When interstitial Al in CuAu-ordered InAlAs2 (P-4m2) (in the growth that favours it most) is calculated with r2SCAN+rVV10 with HSE06 band edges (remark: further charges may be stable), the defect formation energy ΔH_D,q (q = +3, E_F = E_V) is 0.78 eV, the defect formation energy ΔH_D,q (q = +2, E_F = E_V) is 1.47 eV, the defect formation energy ΔH_D,q (q = +1, E_F = E_V) is 2.60 eV and the defect formation energy ΔH_D,q (q = 0, E_F = E_V) is 4.12 eV.
When the (001) facet of tetragonal SrCu2F8 (strontium copper fluoride) (I422) (terminated by half a layer of Cu, with 4 F beneath, from the bulk band edges) is calculated with r²SCAN, the electron affinity is 7.7 eV.
When the (001) surface of CuGa2O(SeO3)3 (Pmna) (ending in O over Se, from the bulk band edges) is calculated with r²SCAN, the IP is 5.7 eV.
We ran r²SCAN on the (110) L12 NbRu3 surface (Pm-3m) (terminated by half a layer of Ru, with NbRu beneath) and found that its surface formation energy is 2.7 J m-2.